DFT results

PET-OMAD-S (machine-learned potential) predicts that ordered Mg0.125Cd0.875S0.125Se0.875 [P3m1] has a shear modulus (VRH average) of 14.06 GPa, a Young's modulus (Voigt–Reuss–Hill average) of 38.63 GPa, a stiffness matrix element C11 of 70.29 GPa, a stiffness matrix element C12 of 44.26 GPa, a stiffness matrix element C13 of 37.11 GPa and a stiffness matrix element C33 of 80.90 GPa.

PET-MAD-S 1.6+D3(BJ) (machine-learned potential) predicts that ordered CsRb0.5K0.5ClF [P2/m] (remark: doubtful: the cell is unstable against strain in DFT) has a shear modulus (VRH average) of 9.53 GPa, a Young's modulus (Voigt–Reuss–Hill average) of 24.59 GPa, a νH of 0.289, a polycrystalline longitudinal elastic wave velocity vl of 3.141 km/s, a polycrystalline transverse sound velocity of 1.710 km/s and a Debye temperature from elastic wave velocities of 179.3 K.

PET-OMat-S (machine-learned potential) gives TaMo2CN2 [Cm] a shear modulus (VRH average) of 216.0 GPa, a Young's modulus (Voigt–Reuss–Hill average) of 536.7 GPa, a νH of 0.242, a polycrystalline longitudinal elastic wave velocity vl of 7.653 km/s, a polycrystalline transverse sound velocity of 4.462 km/s and a Debye temperature from elastic wave velocities of 672.2 K.

GGA-PBEsol predicts that Ca2MgNBi [P4/mmm] has a shear modulus (VRH average) of 52.65 GPa, a Young's modulus (Voigt–Reuss–Hill average) of 124.1 GPa, a Γ-point frequency of the computational cell's topmost phonon branch of 414.9 1/cm, a νH of 0.178, a polycrystalline longitudinal elastic wave velocity vl of 5.073 km/s and a polycrystalline transverse sound velocity of 3.175 km/s.

PET-OMat-S (machine-learned potential) predicts that Cd2ScGe [P4/mmm] has a shear modulus (VRH average) of 27.52 GPa, a Young's modulus (Voigt–Reuss–Hill average) of 72.47 GPa, a stiffness matrix element C11 of 102.3 GPa, a stiffness matrix element C12 of 71.61 GPa, a stiffness matrix element C13 of 44.66 GPa and a stiffness matrix element C33 of 80.86 GPa.

GGA-PBEsol predicts that ScYN2 [P4/nmm] has a shear modulus (VRH average) of 138.5 GPa, a Young's modulus (Voigt–Reuss–Hill average) of 331.9 GPa, a stiffness matrix element C11 of 367.8 GPa, a stiffness matrix element C12 of 91.73 GPa, a stiffness matrix element C13 of 89.33 GPa and a stiffness matrix element C33 of 371.6 GPa.

r²SCAN predicts that CoPdNi2N [P4/mmm] (remark: not the ground state; doubtful) has a shear modulus (VRH average) of 65.73 GPa, a Young's modulus (Voigt–Reuss–Hill average) of 179.0 GPa, a stiffness matrix element C11 of 323.0 GPa, a stiffness matrix element C12 of 164.4 GPa, a stiffness matrix element C13 of 154.8 GPa and a stiffness matrix element C33 of 346.5 GPa.

PET-MAD-S 1.6 (machine-learned potential) predicts that Cs2KTlF4 [Cm] has a shear modulus (VRH average) of 6.54 GPa, a Young's modulus (Voigt–Reuss–Hill average) of 17.66 GPa, a Γ-point frequency of the computational cell's topmost phonon branch of 229.6 1/cm, a mixing energy relative to Cs3TlF4 and K3TlF4 in the R3m structure of 31.46 meV/atom, a νH of 0.349 and a polycrystalline longitudinal elastic wave velocity vl of 2.390 km/s.